* one Na atom on free-standing monolayer h-BN with a Stone-Wales defect, at the transition state for passing through: r2SCAN+rVV10 (remark: the atom heals the defect) z (mid-plane of the sheet = 0) -0.02 Å, q_Bader(Na) 0.83 e, Hirshfeld magnetic moment of Na 0.04 μ_B, net spin moment 1 μ_B, r_min(Na–N) 1.95 Å, r_min(Na–B) 2.05 Å
* one zinc atom on free-standing monolayer 1H-WS₂ with a vacancy of one tungsten and three of its sulfur neighbours (cut from the upper face), where it lands from below: r2SCAN+rVV10 (remark: this method missed its lab check) z (mid-plane of the sheet = 0) -1.24 Å
* one Cr atom on free-standing monolayer 1T-HfSe2 with one Se vacancy in the upper face, where it lands from above: r2SCAN+rVV10 (remark: this method missed its lab check) z (mid-plane of the sheet = 0) 1.95 Å
* one W atom on free-standing monolayer 1T-TiS2 with one S vacancy in the upper face, where it lands from below: r2SCAN+rVV10 (remark: this method missed its lab check) z (mid-plane of the sheet = 0) -1.76 Å
* one Bi atom on free-standing monolayer 1T-TiS2 with one S vacancy in the upper face, where it lands from below: r2SCAN+rVV10 (remark: this method missed its lab check) z (mid-plane of the sheet = 0) -3.13 Å
* one yttrium atom on a suspended hexagonal BN single layer with one nitrogen monovacancy, where it lands from below: r2SCAN+rVV10 (remark: this method missed its lab check) z (mid-plane of the sheet = 0) -2.15 Å
* K adatom on free-standing 1L 1H-WS₂ with one top-face S atom exchanged for O, where it lands from below: r2SCAN+rVV10 (remark: this method missed its lab check) z (mid-plane of the sheet = 0) -4.07 Å
* single Rh atom on a suspended 1T-PtSe₂ monolayer containing a single Pt vacancy, where it lands from above: r2SCAN+rVV10 (remark: this method missed its lab check) z (mid-plane of the sheet = 0) 2.53 Å
* Ni adatom on a free-standing 1H-MoS₂ monolayer with a single top-side S vacancy, biaxially stretched by 4%, where it lands from above: r2SCAN+rVV10 (remark: this method missed its lab check) z (mid-plane of the sheet = 0) 1.56 Å
* one W atom on free-standing monolayer 1H-WSe2 with a vacancy of one W and three of its Se neighbours (cut from the upper face), at the transition state for passing through: r2SCAN+rVV10 z (mid-plane of the sheet = 0) -0.52 Å, q_Bader(W) 0.72 e, Hirshfeld magnetic moment of W 0.24 μ_B, net spin moment 0 μ_B, r_min(W–Se) 2.40 Å, d(W-W)_min 2.57 Å
* one indium atom on free-standing monolayer 1H-WSe₂ with a vacancy of one tungsten and three of its selenium neighbours (cut from the upper face), where it lands from above: r2SCAN+rVV10 (remark: this method missed its lab check) z (mid-plane of the sheet = 0) 2.68 Å
* W adatom on a free-standing 1H-MoS₂ monolayer with a single top-side S vacancy, biaxially stretched by 2%, where it lands from below: r2SCAN+rVV10 (remark: this method missed its lab check) z (mid-plane of the sheet = 0) -1.57 Å
* one Mn atom on free-standing monolayer h-BN with a 21.8° tilt boundary of pentagons and heptagons, with N-N bonds, at its deepest site: r2SCAN+rVV10 z (mid-plane of the sheet = 0) -1.85 Å, q_Bader(Mn) 1.23 e, Hirshfeld magnetic moment of Mn 4.57 μ_B, net spin moment 5 μ_B, r_min(Mn–N) 1.89 Å
* single V atom on S-deficient freestanding monolayer 1H-MoS₂, one S atom removed from the top surface, at the transition state for passing through: r2SCAN+rVV10 z (mid-plane of the sheet = 0) -0.30 Å, q_Bader(V) 1.13 e, Hirshfeld magnetic moment of V 0.19 μ_B, net spin moment 1 μ_B, r_min(V–S) 2.28 Å, r_min(V–Mo) 2.29 Å
* one nickel atom on free-standing monolayer 1H-WS₂ with a vacancy of one tungsten and three of its sulfur neighbours (cut from the upper face), at the transition state for passing through: r2SCAN+rVV10 z (mid-plane of the sheet = 0) -0.18 Å, q_Bader(Ni) 0.30 e, Hirshfeld magnetic moment of Ni 0.30 μ_B, net spin moment 2 μ_B, r_min(Ni–S) 2.15 Å, r_min(Ni–W) 2.79 Å
* Mn adatom on a free-standing 1T-TiS₂ monolayer containing a single top-layer S vacancy, where it lands from above: r2SCAN+rVV10 (remark: this method missed its lab check) z (mid-plane of the sheet = 0) 2.34 Å